## As1 Ca1 Zn1 in No. 12
HSE results
lattice parameter a: 10.06 Å
unit cell dimension b: 4.221 Å
lattice constant c: 6.628 Å
density ρ: 4.329 g cm⁻³
average distance from each atom to its closest neighbor: 2.701 Å
lattice parameter β (conventional cell): 100.5 °

## In in No. 139, substitutional Bi impurity, 1 in 32
r²SCAN results
remark: doubtful: the k-mesh, or the interpolation on it, may be too coarse
lattice parameter a: 3.236 Å
lattice constant c: 5.058 Å

## Co1 Fe2 Ni2 Pd3 in No. 160
GGA-PBEsol results
lattice parameter a: 2.617 Å
lattice constant c: 50.29 Å

## Al8 Ba1 Ca3 in No. 156, Sc replacing Ca (next to 12 Al, 3 Ba and 1 Ca), 1 in 9
GGA-PBEsol results
lattice parameter a: 5.706 Å
lattice constant c: 9.206 Å
average distance from the dopant site to its 16 nearest neighbors: 3.349 Å
per-atom volume change ΔV/V_0: -1.337 %